First-principles data

Task: estimate the rVV10 result for MoTa₂ZrS₈ in Pmm2.
Answer: ΔEf -1.15 eV atom⁻¹

Q: What does HSE06 give for VHf₆As₂ in P-62m (remark: doubtful: it includes the strain energy of another functional's geometry)?
A: The ΔEf is -0.57 eV atom⁻¹.

Task: estimate the HSE06 result for Ti₃HfC₂N₂ in P4mm (remark: doubtful: it includes the strain energy of another functional's geometry).
Answer: ΔEf -1.39 eV atom⁻¹

Task: estimate the r²SCAN+D3(BJ) result for In₂Hf₆S in Fm-3m.
Answer: ΔEf -0.52 eV atom⁻¹

Task: estimate the r2SCAN result for SnPbO₃ in R-3.
Answer: ΔEf -1.62 eV atom⁻¹

Task: estimate the SCAN+rVV10 result for In2Al5As6Sb in R3m (remark: doubtful: it includes the strain energy of another functional's geometry).
Answer: ΔEf -0.41 eV atom⁻¹

Q: What does PET-OMAD-S (machine-learned potential) give for Nb2CuSi2 in Immm?
A: The ΔEf is -0.58 eV atom⁻¹.

Q: What does PBEsol give for Ga₂Ag₅Ba in Immm?
A: The ΔEf is -0.15 eV atom⁻¹.

Q: What does HSE06 give for PdRuZr₂ in P4/mmm (remark: doubtful: it includes the strain energy of another functional's geometry)?
A: The ΔEf is -0.75 eV atom⁻¹.

Task: estimate the WC result for Li₃Ba₃SbBi₂ in P-62m.
Answer: ΔEf -0.94 eV atom⁻¹

Q: What does r²SCAN+SOC give for GaAuHf₄N₂ in P-6m2 (remark: doubtful: it includes the strain energy of another functional's geometry)?
A: The ΔEf is -1.21 eV atom⁻¹.

Task: estimate the OFR2 result for NiVGe in Pnma (remark: doubtful: it includes the strain energy of another functional's geometry).
Answer: ΔEf -0.34 eV atom⁻¹

Task: estimate the SevenNet-0 (machine-learned potential) result for ilmenite-type SnCaO₃.
Answer: ΔEf -2.31 eV atom⁻¹

Q: What does r²SCAN+rVV10 give for GaAlNi₈Zr₄Sb₂ in C2/m?
A: The ΔEf is -0.62 eV atom⁻¹.

Task: estimate the PET-OMat-S (machine-learned potential) result for In₃ScC₂S₂ in R-3m.
Answer: ΔEf 0.00 eV atom⁻¹

Task: estimate the PET-OMAD-S (machine-learned potential) result for ZnAs₂ in P4₃2₁2.
Answer: ΔEf -0.09 eV atom⁻¹
As measured, ZnAs2 (P21/c) has a formation enthalpy of -41.8 kJ/mol (single crystal, 298.15 K).

Q: What does HSE06 give for Ni₆Pt₂Fe₆CoMn in Cm (remark: doubtful: it includes the strain energy of another functional's geometry)?
A: The ΔEf is -0.16 eV atom⁻¹.

Task: estimate the r2SCAN result for SnPd₄Mg₅ in P4/mmm.
Answer: ΔEf -0.61 eV atom⁻¹

Q: What does HSE06 give for AuTi₂ in I4/mmm (remark: doubtful: it includes the strain energy of another functional's geometry)?
A: The ΔEf is -0.36 eV atom⁻¹.

Q: What does HSE06+D3(BJ) give for Pt₄HfS₄Se₆ in C2/m (remark: doubtful: it includes the strain energy of another functional's geometry)?
A: The ΔEf is -0.72 eV atom⁻¹.

Task: estimate the OFR2 result for Ag₈Li₃ in C2/m (remark: doubtful: it includes the strain energy of another functional's geometry).
Answer: ΔEf -0.12 eV atom⁻¹

Q: What does PBEsol give for Ni₃Zr₂HfMg₃ in Amm2?
A: The ΔEf is -0.18 eV atom⁻¹.

Task: estimate the HSE06 result for Bi₂HgSn₂ in P4/mbm (remark: doubtful: it includes the strain energy of another functional's geometry).
Answer: ΔEf 0.14 eV atom⁻¹

Q: What does PET-OMAD-S (machine-learned potential) give for Au₄C₆Se₃S₃ in P1?
A: The ΔEf is 0.19 eV atom⁻¹.